r2SCAN+rVV10 gives the etch step (*O)3SiF + HF(g) → (*O)2SiF2 + *OH (HF breaking the Si-O back bond; biaxially strained by +4%) on α-cristobalite SiO2(101) with 4.9 single silanols per nm² (1.76 nm² cell) (remark: charges from the smooth valence density) a total Bader charge of the gas-derived atoms at the transition state of -0.10 e and a net charge of the gas-derived atoms from Bader analysis of the adsorbed product state of -0.16 e.